First-principles data

compound  case  theory  remark  result
SiI2N(CH3)2* → N(CH3)2* + SiI2* on the Si-terminated C49-TiSi2(021) surface (a < c < b)  -  harmonic transition-state theory on rev-vdW-DF2  this method missed its lab check on barriers; an adsorbate has partly split; the saddle has no imaginary mode on a rigid slab; further bonds break past the saddle  log₁₀(k_−1/s⁻¹), reverse step, per site with θ = 1 for each reacting adsorbate, T = 300 °C 7.3
Cl-loss step SiHCl2* → SiHCl* + Cl* on the ScSi(010) slab (Sc/Si-terminated, bulk cell edges c < a < b)  -  harmonic transition-state theory on optB88-vdW//rev-vdW-DF2  the same calculation in rev-vdW-DF2 missed its lab check on barriers; the program warned about an electronic state; no saddle was found on the path; a reactant or product has no intact minimum; further bonds break past the saddle  log₁₀(k_−1/s⁻¹), reverse step, per site with θ = 1 for each reacting adsorbate, T = 300 °C 7.6
*Mo(NO) → *Mo + *NO on Mo(110)  -  harmonic transition-state theory on optB88-vdW//rev-vdW-DF2  the same calculation in rev-vdW-DF2 missed its lab check on barriers  log₁₀(k_−1/s⁻¹), reverse step, per site with θ = 1 for each reacting adsorbate, T = 300 °C 7.7
O3(a) → O2(a) + O(a) on the Ru(0001) surface with a preadsorbed oxygen density of 5.9 atoms/nm²  1.02 nm² cell  harmonic transition-state theory on r2SCAN+rVV10//rev-vdW-DF2  the same calculation in rev-vdW-DF2 missed its lab check on clean surfaces' barriers; no saddle, as the path falls straight to the products; may be too fast, as any rise to the separated fragments isn't counted; a reactant or product has no intact minimum  log₁₀(k_−1/s⁻¹), reverse step, per site with θ = 1 for each reacting adsorbate, T = 300 °C -9.7
reaction Ti(NH2)(Cp)* + H* → Ti(NH2)* + CpH* on N/Ti-terminated TiN(100)  -  harmonic transition-state theory on optB88-vdW//rev-vdW-DF2  the same calculation in rev-vdW-DF2 missed its lab check on barriers; only an estimate, as no saddle converged  log₁₀(k_−1/s⁻¹), reverse step, per site with θ = 1 for each reacting adsorbate, T = 300 °C 12.1
reaction Al(CH3)3Cl* + Cu* → Al(CH3)2Cl* + Cu(CH3)* on Cu(111)  -  harmonic transition-state theory on optB88-vdW//rev-vdW-DF2  the same calculation in rev-vdW-DF2 missed its lab check on barriers; the saddle is only one stage's, and another may be higher; a lower minimum than the products' lies just after the saddle; DFT didn't follow the whole path  log₁₀(k_−1/s⁻¹), reverse step, per site with θ = 1 for each reacting adsorbate, T = 300 °C 7.5
the reaction SiBr* → Br* + Si* on Si-terminated tetragonal MoSi2(112)  -  harmonic transition-state theory on rev-vdW-DF2  this method missed its lab check on barriers  log₁₀(k_−1/s⁻¹), reverse step, per site with θ = 1 for each reacting adsorbate, T = 300 °C 5.0
the reaction SiH3CH3* → SiH2CH3* + H* on Si-terminated TaSi2(10-12)  -  harmonic transition-state theory on rev-vdW-DF2  this method missed its lab check on barriers; a reactant or product has no intact minimum  log₁₀(k_−1/s⁻¹), reverse step, per site with θ = 1 for each reacting adsorbate, T = 300 °C 7.6
decomposition of surface-bound W(CH2) to W* and CH2* on Si-terminated tetragonal WSi2 (112)  -  harmonic transition-state theory on r2SCAN+rVV10//rev-vdW-DF2  the same calculation in rev-vdW-DF2 missed its lab check on barriers; the surface itself rearranges  log₁₀(k_−1/s⁻¹), reverse step, per site with θ = 1 for each reacting adsorbate, T = 300 °C 4.6
the reaction IrCl3* + H* → IrCl2* + HCl* on Ir(111)  -  harmonic transition-state theory on optB88-vdW//rev-vdW-DF2  the same calculation in rev-vdW-DF2 missed its lab check on barriers; a bond is so stretched that an adsorbate may be little more than its pieces; only an estimate, as no saddle converged  log₁₀(k_−1/s⁻¹), reverse step, per site with θ = 1 for each reacting adsorbate, T = 300 °C 10.5
the reaction CF3CHCHC(CF3)O* → CF3CCHC(CF3)O* + H* on Al-terminated θ-CuAl2(001)  -  harmonic transition-state theory on RPBE//rev-vdW-DF2  the surface itself rearranges  log₁₀(k_−1/s⁻¹), reverse step, per site with θ = 1 for each reacting adsorbate, T = 300 °C 6.0
SiCl3N(CH3)2(ads) → N(CH3)2(ads) + SiCl3(ads) on Mo5Si3(110) with Si termination  -  harmonic transition-state theory on RPBE//rev-vdW-DF2  only an estimate, as no saddle converged; further bonds break past the saddle  log₁₀(k_−1/s⁻¹), reverse step, per site with θ = 1 for each reacting adsorbate, T = 300 °C -1.9; log10 γ at 300 °C, γ = reaction probability per gas-surface collision -18.7
the reaction Zn(C2H5)Cl* → ZnCl* + C2H5* on Co(0001)  -  harmonic transition-state theory on RPBE//rev-vdW-DF2  only an estimate, as no saddle converged; a reactant or product has no intact minimum  log₁₀(k_−1/s⁻¹), reverse step, per site with θ = 1 for each reacting adsorbate, T = 300 °C 4.6
elementary step *N(CH3)2 + *H2O2 → *HN(CH3)2 + *OOH on the W(110) surface  -  harmonic transition-state theory on rev-vdW-DF2  this method missed its lab check on barriers; only an estimate, as no saddle converged; a reactant or product has no intact minimum  log₁₀(k_−1/s⁻¹), reverse step, per site with θ = 1 for each reacting adsorbate, T = 300 °C 6.5
the reaction Al(N(CH3)2)2* + Ti(CH3)Cl3* → Al(N(CH3)2)2Cl* + Ti(CH3)Cl2* on Al-terminated γ-TiAl(110)  -  harmonic transition-state theory on optB88-vdW//rev-vdW-DF2  the same calculation in rev-vdW-DF2 missed its lab check on barriers; close to its periodic image, so may depend on the cell's size  log₁₀(k_−1/s⁻¹), reverse step, per site with θ = 1 for each reacting adsorbate, T = 300 °C 9.6
reaction Al(hfac)(CH3)2* → Al(CH3)2* + hfac* on Rh(111)  hfac: hexafluoroacetylacetonate  harmonic transition-state theory on optB88-vdW//rev-vdW-DF2  the same calculation in rev-vdW-DF2 missed its lab check on barriers; DFT didn't follow the whole path  log₁₀(k_−1/s⁻¹), reverse step, per site with θ = 1 for each reacting adsorbate, T = 300 °C 11.5; log10 γ at 300 °C, γ = reaction probability per gas-surface collision 0.0
reaction Al(CH3)2(Cp)* → Al(CH3)(Cp)* + CH3* on Al-terminated Al3Ti(110)  -  harmonic transition-state theory on rev-vdW-DF2  this method missed its lab check on barriers; no saddle was found on the path; a reactant or product has no intact minimum  log₁₀(k_−1/s⁻¹), reverse step, per site with θ = 1 for each reacting adsorbate, T = 300 °C 11.1
reaction SiH3Cl* → SiH2Cl* + H* on Si-terminated CoSi2(111) precovered with 5.4 SiCl per nm²  1.12 nm² cell  harmonic transition-state theory on RPBE//rev-vdW-DF2  DFT didn't follow the whole path  log₁₀(k_−1/s⁻¹), reverse step, per site with θ = 1 for each reacting adsorbate, T = 300 °C 3.3
surface scission of the Ni–CH3CH(CH3)NCHCHNC(CH3)CH3 bond, Ni(CH3CH(CH3)NCHCHNC(CH3)CH3)* → Ni* + CH3CH(CH3)NCHCHNC(CH3)CH3*, on NiSi(111) with mixed Ni/Si termination  -  harmonic transition-state theory on rev-vdW-DF2  this method missed its lab check on barriers; the surface itself rearranges; the saddle has no imaginary mode on a rigid slab; the barrier may be far too high, as the path may not begin at the reactant's lowest pose  log₁₀(k_−1/s⁻¹), reverse step, per site with θ = 1 for each reacting adsorbate, T = 300 °C 3.7
reaction Al(dmap)I2* → Al(dmap)I* + I* on Al/Ni-terminated NiAl(110)  dmap: 1-dimethylamino-2-propoxide  harmonic transition-state theory on optB88-vdW//rev-vdW-DF2  the same calculation in rev-vdW-DF2 missed its lab check on barriers; the barrier may be far too high, as the path may not begin at the reactant's lowest pose; the path may not begin at the reactant's pose; no saddle was found on the path  log₁₀(k_−1/s⁻¹), reverse step, per site with θ = 1 for each reacting adsorbate, T = 300 °C 2.6; log10 γ at 300 °C, γ = reaction probability per gas-surface collision 0.0
bromine transfer from adsorbed TaBr5 to the N-terminated ε-TaN(10-11) surface to form adsorbed TaBr4  -  harmonic transition-state theory on rev-vdW-DF2  this method missed its lab check on barriers; it probably has a faster way to split; a reactant or product has no intact minimum  log₁₀(k_−1/s⁻¹), reverse step, per site with θ = 1 for each reacting adsorbate, T = 300 °C -4.9
the reaction Al(N(CH3)2)2(acac)* → Al(N(CH3)2)2* + acac* on Al/Co-terminated CoAl(110)  acac: acetylacetonate  harmonic transition-state theory on RPBE//rev-vdW-DF2  -  log₁₀(k_−1/s⁻¹), reverse step, per site with θ = 1 for each reacting adsorbate, T = 300 °C 9.2; log10 γ at 300 °C, γ = reaction probability per gas-surface collision -17.1
dissociation step Mo(HI)NI(ad) → MoNI(ad) + HI(ad) on β-Mo2N(001) with mixed Mo/N termination  -  harmonic transition-state theory on rev-vdW-DF2  this method missed its lab check on barriers; no saddle, and the path may rise further; a reactant or product has no intact minimum  log₁₀(k_−1/s⁻¹), reverse step, per site with θ = 1 for each reacting adsorbate, T = 300 °C 9.0
splitting of surface-bound H2O into adsorbed OH and one hydrogen adatom on the aluminum-terminated (100) face of RuAl precovered with 20.5 oxygen atoms per square nanometer  1.07 nm² cell  harmonic transition-state theory on RPBE//rev-vdW-DF2  the surface itself rearranges; an adsorbed state may be short-lived; the layer rearranges into a higher form than its reference, and a lower one may exist; the layer has a lower arrangement that the search missed; the barrier may be too high, as the path starts above the reactants' lowest state; may include a further rebuilding of the surface  log₁₀(k_−1/s⁻¹), reverse step, per site with θ = 1 for each reacting adsorbate, T = 300 °C -20.2
dissociation step *N2 → 2 *N on the (100) facet of CoSi terminated by both Co and Si  -  harmonic transition-state theory on r2SCAN+rVV10//rev-vdW-DF2  the same calculation in rev-vdW-DF2 missed its lab check on barriers; the energy of spin polarization is rev-vdW-DF2's; the slab's lower magnetic state isn't used  log₁₀(k_−1/s⁻¹), reverse step, per site with θ = 1 for each reacting adsorbate, T = 300 °C -4.6
SiH2I* → SiHI* + H* step on the Ni-terminated δ-Ni2Si(100) slab (axes b < a < c)  -  harmonic transition-state theory on RPBE//rev-vdW-DF2  -  log₁₀(k_−1/s⁻¹), reverse step, per site with θ = 1 for each reacting adsorbate, T = 300 °C 10.5
decomposition SiI3* → SiI2* + I* over MnP-structured RhSi (011), Si termination, axes b < a < c  -  harmonic transition-state theory on optB88-vdW//rev-vdW-DF2  the same calculation in rev-vdW-DF2 missed its lab check on barriers; no saddle, as the path falls straight to the products; a reactant or product has no intact minimum  log₁₀(k_−1/s⁻¹), reverse step, per site with θ = 1 for each reacting adsorbate, T = 300 °C 8.1